## monoclinic LaCuTeS (P2_1/c), Cu(La) defect, optimal growth conditions for forming the defect
r2SCAN with HSE06 band edges results
remark: further charges may be stable
formation energy with the Fermi level at midgap: 1.05 eV